LDA predicts that CsInCuSe2 [Cmme] has a DOS within ~0.2 eV of E_F of 0.640 states/eV per atom.